DFT results

diamond cubic Si in Fd-3m, Au on Si's site next to Sb on Si's site, charge -1, spin 1/2, about Cs symmetry, nucleus: Au with 3 Si at 2.35 to 2.37 Å and 1 Sb at 2.64 Å, part of the defect and with the most spin
functional: DD-PBE0 on HSE06 geometries
net spin within the atom's Voronoi cell: 0.183 electrons

wurtzite GaN in P63mc, Ca on Ga's site next to Sc on Ga's site, charge 0, spin 1/2, about C1 symmetry, nucleus: Ca with 4 N at 2.19 to 2.25 Å, part of the defect, 2.25 Å from the atom with the most spin
functional: r²SCAN on HSE06 geometries
remark: the isotropic part lacks core polarization
isotropic ⁴³Ca hyperfine coupling a: -3.21 MHz
anisotropic ⁴³Ca hyperfine constant b (A∥ = a + 2b): -6.69 MHz

a-InGaZnO4 terminated by OH at an areal density of 6.9 nm⁻², band of the W-O stretch of O bonded to Ga and W (mixed with the Ga-O stretch of O bonded to Ga and W; one mode per cell) at the reacting site before the step O-H* + O-WF5* → (O)2WF4* + HF (earlier: WF6 binds at O-H and loses F as HF), 1.2 nm² cell
functional: r²SCAN+rVV10
remark: such values missed their lab check in r2SCAN+rVV10; one small patch, and a learned potential made the glass
wave number (harmonic): 872 1/cm
harmonic freq. (deuterated, H → D): 874 1/cm

the reaction HCOOH* → CHOH* + O* on Ru(10-15) precovered with 1.8 (EtCp) per nm², 1.69 nm² cell
functional: harmonic transition-state theory on optB88-vdW//rev-vdW-DF2
remark: the same calculation in rev-vdW-DF2 missed its lab check on clean surfaces' barriers; any barrier to entering the layer is left out
log10 of the unblocked reaction probability per gas-surface encounter at 300 °C (no blocking by the layer): -0.1

AlP (F-43m) with Si replacing 1.56% of the Al atoms (3.8×10²⁰ cm⁻³), periodic array of neutral dopants, at the undoped r2SCAN lattice, no spin-orbit coupling
functional: TASK on r²SCAN geometries
remark: not checked against measurements
ΔEV on doping (host-core aligned): -0.011 eV
spectral weight retained by the valence band edge: 98 %
fraction of the valence band edge state on silicon: 0.1 %
doping-induced conduction band edge shift (aligned at the host cores): -0.060 eV
fraction of spectral weight preserved at the conduction band edge: 98 %
Si contribution to the conduction band minimum: 2.7 %

a-HfO2 terminated by OH at an areal density of 6.7 nm⁻², band of the O-H stretch of hydrogen-bonded OH bonded to two Hf (the lower in wavenumber of 2 such; one mode per cell) at the reacting site after the step O-H* + MoO2Cl2 → O-MoO2Cl* + HCl, 1.2 nm² cell
functional: rev-vdW-DF2
remark: one small patch, and a learned potential made the glass; the product may have lower forms
d_avg of the bonds involved in the stretching mode: 0.984 angstrom

IrF6 on CO/Ir(111) at a precoverage of 5.8 CO/nm², 1.03 nm² cell
functional: RPBE//rev-vdW-DF2
remark: the same calculation in rev-vdW-DF2 missed its lab check on clean surfaces; it binds differently on the clean surface
shift in adsorption energy vs. the clean surface (positive if weaker): 0.97 eV

zincblende cadmium(II) telluride, hydrogen-hydrogen pair (H_i–H_i), charge 0, atom: Cd with 4 Te at 2.83 to 2.84 Å, 5.4 Å from the defect
functional: r²SCAN ΔSCF
remark: such values missed their lab check, which had only other elements
Cd 3d core-electron binding energy shift (ΔCEBE) relative to the pristine lattice: -0.01 eV
initial-state Cd 3d binding-energy shift with respect to the pristine crystal: -0.01 eV
final-state relaxation contribution to the Cd 3d BE shift from the perfect-lattice value: 0.00 eV

a-Si3N4 with F and NH after structural rearrangement, one impact of a neutral 50 eV Ar atom, incident at 75° from the normal, on a line that passes 0.80 Å from H 0.7 Å above the top and 1.53 Å from N at the top, slab at 0 K
functional: r²SCAN molecular dynamics
remark: not checked against measurements; a longer run might end differently; one trajectory, not a mean; a learned potential made the glass
count of broken slab bonds among the remaining atoms after relaxation: 1
count of newly formed bonds among the remaining slab atoms after relaxation: 2

Sr-doped polar orthorhombic ZrO2 (Pca2₁) with Sr on 6.25% of cation sites and charge-compensating vacancies on 3.12% of O sites, (001) film at -2% biaxial strain, one quasi-random Zr30Sr2O62 cell, uniform polarization reversal with oxygen crossing the cation planes, through Pbcm
functional: GGA-PBEsol
remark: not checked against measurements
ferroelectric switching energy barrier: 106.6 meV per formula unit
energy offset of the reversed-polarization state from the starting state, without dopant migration: 0.0 meV per formula unit
spontaneous polarization Ps (half the switched charge along c): 61.1 μC/cm²

diamond-cubic germanium, indium-vacancy complex (v_Ge–In_Ge), at the measured lattice, charge -2, spin 1/2, about C2h symmetry, nucleus: Ge with 4 Ge at 2.44 to 2.46 Å, 2.46 Å from the atom with the most spin, mean of 4 alike
functional: HSE06 hybrid DFT
remark: probably depends on the cell's size; sensitive to the k-mesh; rough, as it's sensitive to the k-mesh; the isotropic part lacks core polarization
⁷³Ge Fermi contact hyperfine interaction: -1.47 MHz
⁷³Ge axial hyperfine parameter b (defined by A∥ = a + 2b): -1.44 MHz

hydroxylated (101) face of α-cristobalite SiO2 with 4.9 OH nm⁻² present as single silanols, band of the O-H stretch of weakly hydrogen-bonded OH bonded to Si (the higher in wavenumber of 2 such; 2 modes per cell) at the reacting site after the step O-MoOCl3* + H → O-MoOCl2* + HCl (earlier: MoOCl4 binds at O-H and loses Cl as HCl), 1.6 nm² cell
functional: r²SCAN+rVV10
remark: such values missed their lab check in r2SCAN+rVV10; the product may have lower forms; rough for a hydrogen-bonded group
Morse-estimated fundamental ν01: 3563 1/cm

a-GaZnO (Ga:Zn = 5:1), Ga atom (bonded to 4 O at 1.82 to 1.87 Å) (the lower in coupling of 2 such), defect-free, quenched sample 7
functional: HSE06 on r²SCAN geometries
remark: such values missed their lab check; a learned potential made the glass
gallium-71 quadrupolar coupling C_Q: -11.3 MHz

amorphous InGaZnO_x (In/Ga/Zn molar ratio 2/3/1), Ga atom (bonded to 4 O; to 5 O without the defect; 3.00 Å from the defect) at interstitial H (charge -1; as H on metal; nearest metals In at 1.9 Å, In at 2.0 Å, Ga at 3.0 Å, Ga at 3.2 Å and In at 3.4 Å)
functional: r2SCAN meta-GGA
remark: not checked against measurements; a learned potential made the glass; the structure isn't a minimum in HSE06; usually not the lowest form at this charge; without the cell's charged background, about 0.2 eV higher per unit of positive charge; with the core hole its sign may differ
initial-state ΔBE(Ga 1s) vs. the Ga mean in the defect-free film: 0.46 eV
Ga 1s BE shift (initial state only, same atom, defective minus pristine): 0.11 eV

zincblende indium monoantimonide in F-43m, calcium substitutional on indium
functional: DD-RSH-CAM
r_min(Ca–Sb), charge state q = -1: 3.01 angstrom
calcium displacement from the lattice site in the -1 charge state: 2.37 angstrom

O interstitial at SiO2/polar Al0.25Ga0.75N interfaces, 0.3 Å into the amorphous SiO2 from interface 2, the N face, (000-1), of Al0.25Ga0.75N against SiO2, bonded to 1 Ga + 1 O + 1 Si at charge +2, bonded to 1 Ga + 1 Si at charge -2
functional: TASK
remark: one site in one model; the defect moves or rebonds away from this site; not converged with the cell's size; an unsure charge correction; its depth differs with its charge; the same calculation in HSE06 missed its lab check
0/-2 trap level above the Al0.25Ga0.75N valence band edge: 1.24 eV

single aluminum adatom on copper (110) subjected to 1.5% in-plane biaxial compression
functional: RPBE
remark: the same calculation in r2SCAN+rVV10 missed its lab check on metal adatoms
adsorption energy referenced to the isolated gas-phase atom (negative if bound): -3.344 eV

aqueous Si(OH)3-OSiH3 + H3PO4 reaction (Si–O cleavage, SiO2 cluster model), 1 further explicit water, etchant at 1 mol/L, associative path
functional: PBE0-D3(BJ)/SMD//B3LYP-D4
remark: this method missed its lab check
free energy of the pre-reaction complex with respect to the isolated reactants at 25 °C: 8.0 kJ/mol
ΔG of TS1 for Si-O bond formation at 25 °C with respect to the separate reactants: 43.3 kJ/mol
G(first intermediate, adduct) − G(separated reactants) at 25 °C: 39.2 kJ/mol
Gibbs free energy of the second transition state (H transfer) relative to the separated reactants at 25 °C: 71.1 kJ/mol
ΔG of the second intermediate vs. separated reactants (adduct, 25 °C): 57.4 kJ/mol
TS3 free energy vs. free reactants (Si-O bond rupture, 25 °C): 63.8 kJ/mol

cleavage of AlI3* into AlI2* + I* on an Al3Ta(110) slab terminated by Al and pre-covered by 3.6 N(CH3)2 per nm², 1.4 nm² cell
functional: optB88-vdW//rev-vdW-DF2
remark: the same calculation in rev-vdW-DF2 missed its lab check on clean surfaces' barriers; the layer rearranges into a higher form than its reference, and a lower one may exist; it may split as it lands; no saddle, and the path may rise further
barrier along the proposed path, relative to the adsorbed reactant: 0.88 eV

V_N+H near the h-BN/1L-WSe2 interface, 1.9 Å into the h-BN from interface 1
functional: r²SCAN+rVV10
remark: one site in one model; includes a wider rearrangement of the stack; its depth differs with its charge; not checked against measurements
binding energy (positive if bound) relative to interstitial H 3.3 Å into the h-BN (Fermi level at the VBM of monolayer WSe2): 0.75 eV
binding energy (positive if bound) relative to interstitial H 3.3 Å into the h-BN (Fermi level at mid-gap of monolayer WSe2): 2.16 eV
binding energy (positive if bound) relative to interstitial H 3.3 Å into the h-BN (Fermi level at the CBM of monolayer WSe2): 3.12 eV

the aqueous cleavage of the Si-N bond of Si(NH2)3-N(SiH3)2 (a cluster model of silicon nitride) by water (helped by acetic acid), 3 further explicit waters, etchant at 1 mol/L, associative path
functional: ωB97M-V/SMD//B3LYP-D4
remark: this method missed its lab check
Gibbs free energy of the product complex relative to the separated reactants at 25 °C: -83.3 kJ/mol

m-zirconium(IV) oxide, gallium substitutional on zirconium, charge -1
functional: HSE06 hybrid DFT
radial Ga–O force constant kr (2nd closest neighbouring O atom): 2.8 eV/Å²

4H-carborundum, magnesium-boron pair (Mg_Si–B_C), on the quasi-cubic site of C and the quasi-cubic site of Si, net spin 1 μB at charge +2 and 2 μB at charge +1
functional: HSE06 hybrid DFT
remark: it has rearranged away from the named sites; one charge is never the lowest (negative U); the same atoms are lower as another defect
configuration-coordinate difference ΔQ between the q = +2 and q = +1 equilibrium geometries: 1.47 amu^½ Å
maximum ionic displacement between the +2 and +1 charge states: 0.16 angstrom

C (carbon) in Fd-3m, substitutional Ge on the C site at the 90° Shockley partial dislocation, Burgers vector 1/6⟨112⟩, line along ⟨110⟩, glide plane (111), core structure: glide set, with the double-period reconstruction, one defect per 10.1 Å of line
functional: r2SCAN meta-GGA
remark: not checked against measurements
ε(0/-1) − E_VBM,bulk at the core: 3.56 eV